r2SCAN on r2SCAN+rVV10 geometries predicts that the reaction Si-O + H2S → Si-SH + H-O of one molecule with one Si-O bond in amorphous SiO2 network (at one 1.64 Å bond picked for a low product, with the attacked Si bonded to 4 O, and the leaving O to 2 Si at an angle of 128° to the bond) (remark: barely checked against measurements; a learned potential made the glass; probably about 0.2 eV too low, to judge by coupled cluster on molecules) has an energy of the activated complex relative to the free gas and the bare glass of 1.36 eV and an E_act with respect to the molecule's most favorable state next to the bond of 1.43 eV. r2SCAN with semicore states predicts that a Zn atom (bonded to 5 O at 1.99 to 2.20 Å) in non-crystalline InGaZnO4 formed by cooling at 270 kelvin per picosecond (defect-free, quenched sample 7) (remark: such values missed their lab check; a learned potential made the glass) has a C_Q (e²qQ/h) of ⁶⁷Zn of 22.5 MHz.